At the DFT-LDA level, the (010) surface of InGaAl2Sb4 in Cm (11.0 Å film) shows an EA of 4.3 eV.
Measurements on SnS2 (P-3m1) find an electron affinity of 4.16 eV (single crystal, 300 K, slight surface contamination, possible band bending, XPS and IPES). At the HSE06@PBE level, a sheet of 4H-SnS2 in P63mc (3 layers) shows an EA of 5.1 eV.
At the PBE+rVV10L level, a 2D form of WSeTe in R3m (4 layers) (remark: doubtful) shows an EA of 3.2 eV.
At the WC level, the (110) surface of CsTlClI in P4mm (6.8 Å film) shows an EA of 1.6 eV.